Crystal  Space group  System  Functional  Remark  Result
VNi2Te6  C2/m, no. 12  at 3 GPa  rVV10  -  DOS within ~0.2 eV of EF 0.641 states/eV per atom; spin polarization near the Fermi level 22.93 %; largest on-site spin moment 1.580 μB
TaPt2Se4STe  Cm, no. 8  -  SevenNet-0 (machine-learned potential)  -  volume per atom 25.5 Å^3/atom
Sc4Ag2ZnAl  R-3m, no. 166  -  DFT-PBEsol  -  bulk modulus 87 GPa
AuAsTe  C2/c, no. 15  -  PET-OMAD-S (machine-learned potential)  doubtful: it relaxed to a cell whose proportions differ from the given one's by over 8%  volume per atom 23.8 Å^3/atom